First-principles data

| compound | space group | case | method | remark | result |
|---|---|---|---|---|---|
| Ta3Pd | Pm-3n, No. 223 | - | EAM (force field) | - | Poisson's ratio (Hill average) 0.376; longitudinal speed of sound in a polycrystal 4.064 km/s; transverse speed of sound in a polycrystal 1.813 km/s; elastic Debye temperature 230.9 K |
| BaTiRhP2(100) surface | I-4m2, No. 119 | 7.9 Å film | HSE06 | doubtful: it includes the strain energy of another functional's geometry | surface energy 1.34 J/m² |
| Mg4RhCu | I422 | - | PET-MAD-S 1.6 (machine-learned potential) | - | elastic constant C44 29.66 GPa; Poisson's ratio (Hill average) 0.309; longitudinal speed of sound in a polycrystal 4.967 km/s; transverse speed of sound in a polycrystal 2.610 km/s; elastic Debye temperature 331.9 K |
| TaFe4Au | F-43m, No. 216 | V_Au^{0}, 24-atom cell | PBEsol+DMFT | - | largest lasting moment of a d shell in the paramagnet 1.469 μB; largest instantaneous moment of a d shell 2.216 μB |